formula, case, method, remark, "log10 of the reactive sticking coefficient at 300 °C, neglecting site blocking by the layer"
the reaction Ir(MeCp)(chd)* → Ir(chd)* + (MeCp)* on Ir(211) precovered with 1.6 (MeCp) per nm², "1.82 nm² cell, chd: 1,3-cyclohexadiene", harmonic transition-state theory on optB88-vdW//rev-vdW-DF2, "the same calculation in rev-vdW-DF2 missed its lab check on clean surfaces' barriers; may be too fast, as any rise to the separated fragments isn't counted", 0.0
the reaction N2H4* → 2 NH2* on Mo(110) precovered with 2.3 acac per nm², "1.75 nm² cell, acac: acetylacetonate", harmonic transition-state theory on rev-vdW-DF2, this method missed its lab check on clean surfaces' barriers; the layer has a lower arrangement that the search missed; any barrier to entering the layer is left out, 0.0
formation of SiH(CH3)2* and CH3* from SiH(CH3)3* on the (0001) facet of Ru already carrying 5.9 CH3* per nm², slab cell with a surface area of 1.02 nm², harmonic transition-state theory on r2SCAN+rVV10//rev-vdW-DF2, "the same calculation in rev-vdW-DF2 missed its lab check on clean surfaces' barriers; any barrier to entering the layer is left out; only an estimate, as no saddle converged; may be too fast, as any rise to the separated fragments isn't counted", -5.0
N2H4* dissociation to NH2NH* + H* on Cl/Rh(211) with 5.6 Cl atoms/nm², slab cell with a surface area of 1.07 nm², harmonic transition-state theory on optB88-vdW//rev-vdW-DF2, "the same calculation in rev-vdW-DF2 missed its lab check on clean surfaces' barriers; the layer rearranges into a higher form than its reference, and a lower one may exist; any barrier to entering the layer is left out", 0.0